First-principles data

We ran PBEsol on a (11-20) slab of rhombohedral bismuth antimonide (BiSb) (space group No. 160) (8.9 Å slab) (remark: doubtful: the gap is so narrow that the bands may be crossed or inverted) and found that its theoretical minimum vertical band gap is 0.322 eV. As measured, bulk ZnTiO3 (R-3) has a band gap of 3.06 eV. When a (10-11) slab of ilmenite-type zinc metatitanate (space group No. 148) (8.4 Å slab) is calculated with PBEsol, the theoretical bandgap energy is 2.8 eV. We ran PBE on a (1 1 0) slab of cubic MnPtAs (space group No. 216) (10.5 Å slab) and found that its density of states within about 0.2 eV of the Fermi energy is 0.385 states/eV per atom, its DOS spin polarization near E_F is 56.66 % and its largest atomic spin magnetic moment is 3.893 Bohr magnetons. When substitutional bismuth on the selenium site (site 4 of 4) in orthorhombic WHf3Se8 (space group No. 25) (sublattice concentration 1/16) is calculated with r2SCAN+rVV10, the a-axis length is 3.513 Å, the cell parameter along the b axis is 13.27 Å, the c-axis length is 6.189 Å, the average distance from the dopant site to its 3 nearest neighbors is 3.166 Å and the change in cell volume per atom is 0.510 %. When In2GaAlN4 (space group P21) is calculated with LDA, the theoretical largest gap near E_F is 0.830 eV and the theoretical energy separation between the highest filled and lowest empty states is 0.830 eV. When a (10-10) slab of hexagonal V2WC3 (space group No. 190) (12.8 Å slab) is calculated with r2SCAN (remark: doubtful: it includes the strain energy of another functional's geometry), the γ_surf is 3.0 J m-2. We ran PBE+D3 on a (1 0 0) slab of orthorhombic Zn5SeTe4 (space group No. 44) (4.2 Å slab) and found that its CBM depth below vacuum is 2.5 eV. When a substitutional nitrogen dopant in a sheet of carbon (C) (sublattice concentration 1/32) is calculated with PBEsol (remark: doubtful: the result may have an error that comes from the set-up or the analysis), the largest atomic spin magnetic moment is 0.029 Bohr magnetons. When a neutral arsenic vacancy in chalcopyrite MgSnAs2 (space group No. 122) (calculated in a cell of 32 atoms) is calculated with HSE06, the theoretical largest gap near E_F is 0.571 eV, the theoretical energy separation between the highest filled and lowest empty states is 0.298 eV and the largest atomic spin magnetic moment is 0.102 Bohr magnetons. When a (0001) slab of ilmenite-type nickel titanate (4.6 Å slab) is calculated with PBEsol+U, the largest atomic spin magnetic moment is 1.692 Bohr magnetons. When substitutional germanium on the bismuth site in orthorhombic K2AgBi (space group No. 63) (12.5% Ge substitution) is calculated with HSE06 (remark: doubtful), the theoretical largest gap near E_F is 0.788 eV. Experimentally, ZnSe (F-43m) has an electron affinity of 4.09 eV (300 K). We ran HSE06@PBE on a (10-10) slab of 4H-zinc selenide (6.9 Å slab) and found that its CBM depth below vacuum is 3.7 eV. We ran PBEsol on a (1 1 0) slab of tetragonal tin disulfide (SnS2) (space group No. 122) (8.1 Å slab) and found that its γ_surf is 0.6 J m-2. When monoclinic Ga3Al2P5 (space group No. 8) is calculated with LDA, the theoretical largest gap near E_F is 1.389 eV and the theoretical energy separation between the highest filled and lowest empty states is 1.389 eV. We ran HSEsol on triclinic PdPt3Se4S4 (space group No. 2) and found that its theoretical bandgap energy is 1.4 eV. We ran SevenNet-l3i5 (machine-learned potential) on ScGa3O6 (space group R3) and found that its elastic constant C44 is 64.83 GPa, its highest Γ-point phonon frequency of the simulation cell is 634.7 cm-1, its polycrystalline Poisson's ratio ν (Hill average) is 0.323, its longitudinal wave velocity of the polycrystalline aggregate is 7.129 km s⁻¹, its S-wave velocity of the polycrystalline material is 3.647 km s⁻¹ and its θ_D^el is 554.8 K.